Computed values

r2SCAN gives rhombohedral CdMgGe2P4 (#160) (1 + 1 superlattice) a formation energy of -0.12 eV/atom.

r²SCAN+D3(BJ) predicts that rhombohedral HgCN2 (#166) (remark: doubtful) has a hole mass (harmonic mean over directions) of 0.690 m_e.

r2SCAN gives Sn2Ge2SPoTe2 (Cmm2) (2 + 2 superlattice) a mean distance from Sn to its nearest neighbour of 2.796 Å.

GLLB-SC gives Pt2Ge2TeSe (P21) (4 + 4 superlattice) (remark: doubtful) a hole mass (harmonic mean over directions) of 0.237 m_e.